Q: What does rSCAN give for zinc dichloride (ZnCl2) [Pnnm] (remark: doubtful: it includes the strain energy of another functional's geometry)?
A: The E_f is -1.28 eV per atom.
In the lab, ZnCl2 (phase not stated) shows a formation enthalpy of -416 kJ/mol (298 K).